First-principles data

| formula | symmetry | system | theory | remark | result |
|---|---|---|---|---|---|
| clean Si(001)-2×1 | - | reaction SnH4(g) → SnH3* + H* (dissociative adsorption) at the two atoms of one dimer (bare Si and bare Si), 2.36 nm² cell | transition-state theory on RPBE//r²SCAN+rVV10 | r2SCAN+rVV10 missed its lab check on barriers; a barrierless path may exist | log10(rate/s⁻¹) per free site from the gas at 1 Torr, 1000 °C 2.7 |
| SiH(NMe2)3 adsorbed on amorphous HfO2 with 6.7 OH per nm² | - | undissociated, 0.84 molecules/nm² | r²SCAN+rVV10 | one small patch, and a learned potential made the glass | deformation energy of the surface 0.12 eV; adsorbate preparation energy 0.11 eV; interaction energy between the deformed adsorbate and the deformed surface -1.47 eV; nonlocal correlation contribution to the adsorption energy (dispersion) -0.70 eV |
| amorphous SiO2 with 4.1 OH per nm² | - | reaction O-H* + MoO2Cl2 → O-MoO2Cl* + HCl at a full inhibitor layer of trimethoxy(phenyl)silane (bound by SiPh(OMe)3 + H* → SiC8H11O2* + CH4O; 2.1 per nm²), less one molecule per cell,, 1.45 nm² cell, gas at 10 Pa | transition-state theory on r²SCAN+rVV10 | not checked against measurements; one patch of a glass that a learned potential made; the reference layer relaxed to a lower form; the slab has a lower form; with estimated vibrations | log10(k$_{des}$/s⁻¹) of the gaseous product at 400 °C 12.7; log10 of the reaction probability at 400 °C -3.3 |
| bare Ru(0001) surface | - | RuO4 adsorbed on a full inhibitor layer of ethanol (bound by EtOH → C2H5O* + ½ H2; 5.7 per nm²), less one molecule per cell,, 1.57 nm² supercell, gas pressure 10 Pa | transition-state theory on r²SCAN+rVV10 | not checked against measurements; the adsorbed precursor is ionized, so this holds only at about one per cell; with estimated vibrations | log₁₀ of the equilibrium fractional surface coverage of the undissociated molecule at 250 °C, reactions excluded -1.3 |
| neutral Ne atom interacting with a neutral Kr atom in vacuum | - | lowest electronic state found, interaction energy divided by the bare nuclear Coulomb repulsion | scalar-relativistic r²SCAN | this method missed its lab check on noble gases' repulsion below 80 eV | screening function χ at an internuclear separation of 1 Å 0.0125; screening function χ at an internuclear separation of 1.1 Å 0.00943; screening function χ at an internuclear separation of 1.2 Å 0.00736; screening function χ at an internuclear separation of 1.3 Å 0.00585; screening function χ at an internuclear separation of 1.4 Å 0.00463; screening function χ at an internuclear separation of 1.5 Å 0.00361 |
| organosilicate glass (SiCOH) with two methyl groups to three Si (modelled as Si27C18O45H54) | - | one Ne atom, at one cell's bottleneck, in a ring of 13 Si and 13 O atoms, centred 1.42 Å from the nearest atom of the undisturbed glass, closest contact Ne to H 2.31 Å | rev-vdW-DF2 on r²SCAN+rVV10 geometries | not checked against measurements; the glass is a bond-switching model | permeation activation energy E$_P$ (maximum along the most favorable pathway through the glass, measured from the free gas) 0.27 eV; diffusion barrier (highest point on the lowest-barrier path through the glass, relative to the lowest-energy site) 0.39 eV |
| second transition state in the aqueous cleavage of the In-O bond of In(OH)2(H2O)-OSn(OH)3 (a cluster model of an oxide of In, Ga, Zn or Sn, such as IGZO or ITO) by H2O2 (keeping its O-O bond) | - | 3 further explicit waters, etchant at 1 mol/L, a path on which the metal first binds the new group; at this point: 2 H transfers | ωB97M-V/SMD//B3LYP-D4 | - | WBI of the In–O bond to the leaving group 0.35; IAO-derived charge of the indium center 1.58 e; IAO charge on the leaving O -0.87 e |
| cleavage of the Si-N bond in Si(NH$_2$)F$_2$-NH$_2$ (a Si3N4 model cluster) by aqueous F⁻ | - | extra explicit waters: 3, etchant: 1 M, mechanism: associative | ωB97M-V/SMD//B3LYP-D4 | this method missed its lab check | electronic energy of the entrance-channel complex relative to the separated-reactant asymptote -28.7 kJ/mol; electronic energy of the first transition state (Si-O bond formation) relative to the separated reactants -18.9 kJ/mol; electronic energy of INT1 (adduct) relative to the isolated reactants -34.6 kJ/mol; electronic energy of the second saddle point (2 H transferred) relative to the separated-reactant asymptote -12.7 kJ/mol; INT2 (adduct) electronic energy relative to infinitely separated reactants -46.4 kJ/mol; ΔE(TS3) vs. separated reactants (2 H transfers) -37.1 kJ/mol |
| a-Al$_2$O$_3$ functionalized with OH at 7.2 groups/nm² | - | Si atom (bonded to 2 N and 2 C) of intact adsorbed SiMe2(NMe2)2, surface coverage 0.90 nm⁻² | r²SCAN on r²SCAN+rVV10 geometries | one small patch, and a learned potential made the glass; the surface is metastable, as it has a lower form | Bader charge on Si in the ground state 2.91 e; Bader charge on core-ionised Si, counting the hole's positive charge 2.30 e; core-hole-induced increase in the adsorbate's Bader electron count (overestimates CT) 0.11 |
| the gas-phase dissociation GaMe(NEt2)⁺ → GaMe + NEt2⁺ (rearranged) | - | - | ωB97M-V//ωB97X-D3(BJ) | not checked against measurements | reaction energy for dissociation at 0 K 0.89 eV |
| elementary step cyclo[CCHCH$_2$CHCHCHCH$_2$CH]* → cyclo[CCCH$_2$CHCHCHCH$_2$CH]* + H* on the Rh(111) surface | - | - | rev-vdW-DF2 | - | TS C···H distance (bond cleavage) 1.57 Å; ν‡ (magnitude of the imaginary frequency, fixed slab) 815 cm-1; Bader charge on the adsorbate in the transition state (net) -0.39 e; ZPVE correction to the forward barrier height -0.13 eV |
| HfSi$_2$ | Cmcm | glide by [10$\bar{1}$] on the (010) slip plane, cut between planes with d = 1.55 Å, axes chosen so that b > a > c | RPBE on r²SCAN geometries | not checked against measurements | unstable stacking energy, atoms relaxed only perpendicular to the fault plane 1306 mJ/m² |
| ZrC | Fm$\bar{3}$m | vacancy-mediated migration of Cu, substitutional on the Zr site, paired with V_Zr | r2SCAN | - | Bader charge on Cu at the saddle point 0.31 e; local magnetic moment on Cu in the transition state 0.0 μ_B; V$_{rel}$ (saddle point) 10.6 Å3; minimum Cu-C distance at the transition state 2.09 Å |
| rutile PtO2 | P42/mnm | r2SCAN structure | r²SCAN + Boltzmann transport with a constant mean free path | not checked against measurements; it has a gap, or nearly one, in some functional, so may be no metal; the lattice has imaginary phonons at 295 K in one or more functionals | transverse ordinary magnetoresistance Δρ/ρ$_0$ (three-axis mean, B × mean free path = 100 T·nm) 1.0 %; transverse ordinary magnetoresistance Δρ/ρ$_0$ (three-axis mean, B × mean free path = 1000 T·nm) 41 %; three-axis-averaged longitudinal orbital magnetoresistance at Bλ = 100 T·nm 0.48 %; three-axis-averaged longitudinal orbital magnetoresistance at Bλ = 1000 T·nm 16 % |
| Ti_Mo with an adjacent Te vacancy in freestanding single-layer 2H-MoTe$_2$ | - | - | dielectric-dependent range-separated hybrid r²SCAN | such values missed their lab check | double acceptor level (-1/-2) above E$_v$ 1.51 eV; double acceptor level (-1/-2) below E$_c$ 0.39 eV; absolute (-1/-2) transition level (vacuum level = 0) -3.89 eV |
| gas-phase dissociative ionization e⁻ + SiCl2(NHMe2) → SiCl(NHMe2)⁺ + Cl + 2 e⁻ | - | - | r²SCAN-D4//ωB97X-D3(BJ) | not checked against measurements | 0 K thermochemical threshold energy 10.46 eV |
| Sc-substituted InGaZnO$_4$ (R3m, 25% of the Zn sublattice, 3.1×10²¹ cm⁻³) | - | Ga/Zn layer-ordered crystal, periodic neutral dopants, pristine r2SCAN cell, no SOC | TASK on r²SCAN geometries | not checked against measurements | band velocity at the Fermi surface normalized to the undoped band's (corrected for the dopant array's band folding) 1; unfolded-band spectral weight at k$_F$ 97 %; proportion of the band's wavefunction weight on Sc sites at E = E$_F$ 1.3 %; contribution of the replaced host atom to the band at the Fermi surface before doping 1.9 % |
| Si-N bond-breaking reaction in wet etching of silicon nitride (modeled as a Si(OH)$_3$-N(SiH$_3$)$_2$ cluster) by aqueous HF$_2$⁻ with NH$_4$⁺ | - | 3 additional explicit water molecules, 1 M preassociated etchant, alternative associative pathway, not the lowest path found | PBE0-D3(BJ)/SMD//B3LYP-D4 | this method missed its lab check; ωB97M-V's Si-N barriers are far below those from measured etch rates | free energy of activation ΔG$_{act}$ (25 °C, max. rise from reactants or any prior minimum) 74.4 kJ/mol |
| solid Ta(C9H20N3)(NMe2)4 (C9H20N3 has SMILES CCN=C([N-]C(C)(C)C)N(C)C) | - | molecular crystal in the P21/c structure, primitive cell of 4 formula units | PBE0-D4//rev-vdW-DF2 | the same calculation in rev-vdW-DF2 missed its lab check on differences between like compounds | static sublimation energy without vibrational contributions 99.0 kJ/mol; latent heat of sublimation at 298 K 96.3 kJ/mol; D4 dispersion correction to the static sublimation energy 116.2 kJ/mol |
| free-standing (001) slab of tetragonal (P42/nmc) Hf$_{0.5}$Zr$_{0.5}$O$_2$ with 6 cation layers | - | indexed using lattice parameters 3.6, 3.6 and 5.2 Å, alternating planes of hafnium and zirconium, uptake of 2 H$_2$O per 26 Å² cell on each face | r²SCAN+rVV10 | the same calculation in HSE06 missed its lab check; it may have no barrier to the lower form; sensitive to the arrangement of H; only metastable; the k-mesh can miss a band edge | mean bulk-based ionization potential (IP) of the top and bottom surfaces 6.60 eV |
| Σ3 [1$\bar{1}$0] tilt ATGB in fcc Al with (55$\bar{4}$) and ($\bar{1}$$\bar{1}$8) terminating planes | - | - | r2SCAN | - | maximum interstitial hole radius (hole center to nearest nucleus) 2.13 Å |
| H + CrO$_2$Cl$_2$ → HCl + CrO$_2$Cl (abstraction, gas phase) | - | - | transition-state theory with Eckart tunneling on ωB97M-V//ωB97X-D3(BJ) | not checked against measurements | log10 per-collision reaction probability (HPL, 100 °C) -4.3; log10 per-collision reaction probability (HPL, 200 °C) -3.8; log10 per-collision reaction probability (HPL, 300 °C) -3.4; log10 per-collision reaction probability (HPL, 400 °C) -3.2 |
| IrIn$_3$ | Pnma | r2SCAN-relaxed structure, c < a < b | LAK | - | ⟨v$_F$⟩ 5.84 ×10⁵ m/s |
| gaseous SI2 | - | name: sulfur diiodide | PBE0-D3(BJ)//ωB97X-D3(BJ) | not checked against measurements | VIE 8.56 eV; electron affinity (vertical) 1.43 eV; adiabatic electron affinity 2.26 eV; E(neutral) − E(anion) at the anion's equilibrium geometry 2.98 eV |
| layer of atomic O on the Ni/Si-terminated NiSi(111) surface | - | axes b < a < c, 5.2 O atoms/nm² | rev-vdW-DF2 | this method missed its lab check on pure metals; the layer reconstructs the surface, and other reconstructions may be lower | mean adsorption energy per O atom (O taken from gaseous H2O minus H2, negative if exothermic) -1.09 eV |
| Co(PF$_3$)$_2$ adsorbed on the Co/Si termination of CoSi$_2$(110) | - | - | rev-vdW-DF2 | this method missed its lab check | ΔE$_f$ [Co(s), HF(g), PH$_3$(g), H$_2$(g) reference] -5.08 eV |
| β-Ga$_2$O$_3$ | - | C interstitial, in the q = +2 charge state | r2SCAN | such values missed their lab check, which had only other elements | initial-state Ga 2p core-level binding energy shift relative to the pristine crystal for an atom 3.8 Å from the defect center 1.10 eV |
| amorphous indium gallium zinc oxide with an atomic ratio of In:Ga:Zn = 1:4:1 | - | Ga atom (bonded to 5 O; to 4 O without the defect; 3.82 Å from the defect) at an O vacancy holding one H (charge -1; as H on metal; the missing O was bonded to 1 In and 2 Ga; nearest metals Ga at 1.4 Å, In at 1.9 Å, Ga at 2.1 Å, In at 3.4 Å and Ga at 3.5 Å) | HSE06 on r²SCAN geometries | such values missed their lab check; a learned potential made the glass; metals trap two of the electrons, and in HSE06 such forms are almost never as stable as charge +1; the sign means little, as η is near 1 | ⁷¹Ga quadrupolar coupling constant C_Q -10.9 MHz |
| bare Mo(110) | - | reaction Hf(NMe2)4 → Hf(NMe2)3* + NMe2* (Hf(NMe2)4 = tetrakis(dimethylamido)hafnium) at a full inhibitor layer of ethanol (bound by EtOH → C2H5O* + ½ H2; 5.9 per nm²), less one molecule per cell,, 1.54 nm² cell, gas at 10 Pa | transition-state theory on rev-vdW-DF2//r²SCAN+rVV10 | not checked against measurements; the inhibitors move aside, over an unknown barrier; the reference layer relaxed to a lower form; with estimated vibrations | log10 of the forward rate constant from the adsorbed state (s⁻¹) at 250 °C -16.9 |
| gaseous Ru(CO)2⁺ | - | doublet, cation of: dicarbonylruthenium | r²SCAN-D4//ωB97X-D3(BJ) | - | electronic energy of the quartet relative to the doublet 0.52 eV |
| the gas-phase dissociative ionization e⁻ + RuCpH(CO) → RuCpH⁺ + CO + 2 e⁻ | - | - | B2GP-PLYP-D3(BJ)//ωB97X-D3(BJ) | not checked against measurements | 0 K thermochemical threshold energy 9.48 eV |
| gaseous AlMe3(C2H4) | - | name: (ethylene)trimethylaluminium | ωB97M-V//ωB97X-D3(BJ) | not checked against measurements | VIE 9.33 eV; IP_ad 8.35 eV; adiabatic electron affinity 0.56 eV; E(neutral) − E(anion) at the anion's equilibrium geometry 1.98 eV |